Computed values

- RbNaBi$_{2}$O$_{4}$ (C2, No. 5): PBE+D4 (remark: doubtful: it relaxed to a cell whose proportions differ from the given one's by over 8%) computed smallest direct gap 1.647 eV
- GeSi$_{2}$N$_{4}$ (Pm, No. 6): PBEsol harmonic average of the effective mass of holes over crystal directions 1.132 m0
- CuNi$_{2}$O$_{3}$ (I4/mmm, No. 139): PBEsol magnetic moment 0.53 μB per atom
- SnIn2Te4, sheet: PBE minimum optical phonon frequency ω$_{min}$ at the Γ point (imaginary modes negative) -26.39 cm-1
- Ga$_{2}$AlSb$_{3}$ (I$\bar{4}$m2, No. 119): PBEsol S-wave velocity of the polycrystalline material 2.470 km/s, Θ$_{D}$ (elastic) 265.4 K
- SnSi$_{7}$C$_{8}$ (R3m, No. 160), -0.5% uniaxial strain along [0001]: PBE E$_{strain}$ 0.438 meV per atom, applied uniaxial stress (σ > 0 for tension) -2.435 GPa
- Ti$_{2}$Ta$_{2}$VN$_{5}$ (I4mm, No. 107): PET-OMat-S (machine-learned potential) cell volume per atom 10.0 A^3/atom
- Ba$_{2}$TiSnO$_{6}$ (Pmm2, No. 25), -1.2% biaxial strain in the (100) plane: PBE cell volume per atom 13.9 A^3/atom